Within HSE12, Ru2As3P in Pm, monoclinic is found to have a strong-absorption edge at α = 10 × 10⁴ cm⁻¹ of 2.130 eV, a R(589 nm) of 44.27 %, an index of refraction at 589 nm of 4.941, an extinction coefficient k at 589 nm of 0.411, an index of refraction at 193 nm of 2.242 and an extinction coefficient k at 193 nm of 3.122.
Within r2SCAN, Nb2SrS6 in P-31m, trigonal is found to have a strong-absorption edge at α = 10 × 10⁴ cm⁻¹ of 1.401 eV, a R(589 nm) of 36.82 %, an index of refraction at 589 nm of 2.998, an extinction coefficient k at 589 nm of 1.732, an index of refraction at 193 nm of 1.569 and an extinction coefficient k at 193 nm of 1.344.
Within r2SCAN, NaRbPo in P4/nmm, tetragonal is found to have a strong-absorption edge at α = 10 × 10⁴ cm⁻¹ of 3.017 eV, a R(589 nm) of 17.84 %, an index of refraction at 589 nm of 2.448, an extinction coefficient k at 589 nm of 0.173, an index of refraction at 193 nm of 1.161 and an extinction coefficient k at 193 nm of 1.554.
Within PBEsol, Mg4HgO5 in I4/m is found to have a strong-absorption edge at α = 10 × 10⁴ cm⁻¹ of 2.746 eV, a R(589 nm) of 18.78 %, an index of refraction at 589 nm of 2.521, an extinction coefficient k at 589 nm of 0.129, an index of refraction at 193 nm of 2.112 and an extinction coefficient k at 193 nm of 0.816.
4H-ZnS was studied in v2-sregTM, where its strong-absorption edge at α = 10 × 10⁴ cm⁻¹ equals 3.852 eV, its R(589 nm) equals 19.91 %, its index of refraction at 589 nm equals 2.611, its extinction coefficient k at 589 nm equals 0.000, its index of refraction at 193 nm equals 2.462 and its extinction coefficient k at 193 nm equals 2.175. In experiments on ZnS (phase not stated), the refractive index is 2.3 (visible spectrum).
Within r2SCAN+rVV10, double perovskite RuLa2LiO6 ((001)-plane biaxial strain: +2.4%) is found to have a strong-absorption edge at α = 10 × 10⁴ cm⁻¹ of 2.339 eV, a R(589 nm) of 24.62 %, an index of refraction at 589 nm of 2.965, an extinction coefficient k at 589 nm of 0.115, an index of refraction at 193 nm of 2.254 and an extinction coefficient k at 193 nm of 1.138.
Sn2SSeTe2 in P2, monoclinic was studied in B1WC, where its strong-absorption edge at α = 10 × 10⁴ cm⁻¹ equals 1.599 eV, its R(589 nm) equals 55.33 %, its index of refraction at 589 nm equals 5.239, its extinction coefficient k at 589 nm equals 2.826, its index of refraction at 193 nm equals 1.419 and its extinction coefficient k at 193 nm equals 2.210.
Within B1WC, GaAgO2 in Pna2_1, orthorhombic ((100)-plane biaxial strain: +1%) is found to have a strong-absorption edge at α = 10 × 10⁴ cm⁻¹ of 3.499 eV, a R(589 nm) of 12.71 %, an index of refraction at 589 nm of 2.069, an extinction coefficient k at 589 nm of 0.250, an index of refraction at 193 nm of 1.993 and an extinction coefficient k at 193 nm of 0.571.